DFT results

According to r²SCAN+SOC, Ag substituting for Au in AuCu4Sn3 in Pmm2 (1 in 4) has an electronic density of states near the Fermi level (within about 0.4 eV) of 0.385 states/eV per atom.

At the rev-vdW-DF2 level, a neutral Au vacancy (site 2 of 2) in tetragonal Pd12Au3Bi in P4/mmm (32-atom cell) shows an electronic density of states near the Fermi level (within about 0.4 eV) of 1.118 states/eV per atom.

At the mBEEF level, Bi incorporated on the Sc sublattice in hexagonal Sc2AsSe in P6_3/mmc (25% Bi) shows an electronic density of states near the Fermi level (within about 0.4 eV) of 0.444 states/eV per atom.

According to AM05, a neutral In vacancy in tetragonal NiAgIn4 in P4/mmm (24-atom cell) has an electronic density of states near the Fermi level (within about 0.4 eV) of 0.434 states/eV per atom.